DFT results

crystal & space group & method & result \\
\hline
ReGaSi & I4mm & DFT (r2SCAN) & density 11.55 g/cm3; E$_{coh}$ 5.29 eV/atom \\
ScZrC$_2$ & R$\bar{3}$m & DFT (r2SCAN) & density 5.13 g/cm3; signed distance to the hull of all other phases (positive above) 138 meV/atom; E$_{coh}$ 6.90 eV/atom; D(E$_F$) 0.48 per eV per atom \\
CaZn$_2$Al$_2$Ge$_2$ & P$\bar{3}$m1 & DFT (PBEsol) & density 4.36 g/cm3; signed distance to the hull of all other phases (positive above) 42 meV/atom; D(E$_F$) 0.12 per eV per atom \\
Ca$_4$SnTe$_5$ & C2/m & DFT (r2SCAN) & density 4.66 g/cm3; signed distance to the hull of all other phases (positive above) 21 meV/atom; E$_{coh}$ 3.87 eV/atom \\
Re3OsCu & P-3m1 & DFT (r2SCAN) & density 19.12 g/cm3; signed distance to the hull of all other phases (positive above) 102 meV/atom; E$_{coh}$ 6.77 eV/atom; D(E$_F$) 0.57 per eV per atom \\
LiPt$_2$Ga$_4$ & R$\bar{3}$m & DFT (r2SCAN) & density 10.28 g/cm3; signed distance to the hull of all other phases (positive above) -18 meV/atom; D(E$_F$) 0.32 per eV per atom \\
Be$_3$Sn$_2$P$_4$Se & Cmc2$_1$ & DFT (r2SCAN) & density 3.99 g/cm3; E$_{coh}$ 3.80 eV/atom \\
Sr$_4$La$_5$C$_{18}$ & P4/mmm & DFT (r2SCAN) & density 4.38 g/cm3; E$_{coh}$ 6.28 eV/atom; D(E$_F$) 0.25 per eV per atom \\